| formula | symmetry | functional | result |
|---|---|---|---|
| Na2NiPd2O6 | C2/m | r²SCAN+U | electron mass 15° off the [10−1] direction 1.7 mₑ; effective mass of electrons along the crystallographic b axis 1.8 mₑ; electron mass 11° off the [101] direction 4.0 mₑ |
| Rb2Sn2SbAs | P3m1 | r²SCAN+rVV10 | electron mass m* in the basal (ab) plane 0.19 mₑ; effective mass of electrons along the crystallographic c axis 0.36 mₑ |
| Li3Sr2US6 | C2/m | r²SCAN | electron effective mass along the a axis 5.2 mₑ; effective mass of electrons along the crystallographic b axis 11 mₑ |
| BaP8 | P-1 | r²SCAN | effective mass of conduction electrons along a direction inclined 39° to the reciprocal lattice vector a* 0.50 mₑ; conduction-band effective mass at 39° to the b direction 0.84 mₑ; effective mass of electrons (42° from the normal to the a–c plane) 0.93 mₑ |
| Pb2YSbO6 | C2/m | r²SCAN | electron effective mass m* parallel to the reciprocal axis a* 0.25 mₑ; effective mass of electrons along the crystallographic b axis 0.43 mₑ; effective mass of electrons along the crystallographic c axis 0.66 mₑ |
| ZnBeI4 | I222 | r²SCAN+rVV10 | effective mass of electrons along the crystallographic c axis 0.67 mₑ; effective mass of electrons along the crystallographic b axis 0.70 mₑ; electron effective mass along the a axis 0.87 mₑ |
| BiCuP2Se6 | P-31c | r²SCAN+rVV10 | electron mass m* in the basal (ab) plane 0.16 mₑ; effective mass of electrons along the crystallographic c axis 0.72 mₑ |
| NdBN2 | R-3c | r²SCAN | electron mass m* in the basal (ab) plane 0.78 mₑ; effective mass of electrons along the crystallographic c axis 0.55 mₑ |
| CsSb2S4 | P-1 | r²SCAN+rVV10 | electron effective mass along a direction 15° from [100] 0.25 mₑ; electron mass 7° off the [011] direction 1.3 mₑ; electron mass 20° off the [1−11] direction 2.4 mₑ |
| GdAg2InO4 | P-3m1 | r²SCAN | electron mass m* in the basal (ab) plane 0.36 mₑ; effective mass of electrons along the crystallographic c axis 0.56 mₑ |
| K3LiNp2S6 | C2/m | r²SCAN+rVV10 | effective mass of electrons along the crystallographic b axis 4.9 mₑ; electron effective mass along the a axis 14 mₑ |
| FrZnH3 | P21/c | r²SCAN | effective mass of electrons along the crystallographic b axis 0.33 mₑ; electron effective mass at 2° from the c axis 0.73 mₑ; effective mass of conduction electrons along a direction inclined 2° to the reciprocal lattice vector a* 11 mₑ |
| C24H16F4N2O4 | P-1 | r²SCAN+rVV10 | conduction-band effective mass at 4° to the b direction 35 mₑ |
| Mg2SnCl6 | P-31m | r²SCAN+rVV10 | electron mass m* in the basal (ab) plane 1.4 mₑ; effective mass of electrons along the crystallographic c axis 0.69 mₑ |
| Tl2Ag2ZrS4 | C2/m | r²SCAN | effective mass of electrons along the crystallographic b axis 0.31 mₑ; electron effective mass at 17° from the c axis 1.6 mₑ; effective mass of conduction electrons along a direction inclined 17° to the reciprocal lattice vector a* 5.0 mₑ |
| Sr13Y6F43 | R3 | r²SCAN | electron mass m* in the basal (ab) plane 1.0 mₑ; effective mass of electrons along the crystallographic c axis 1.1 mₑ |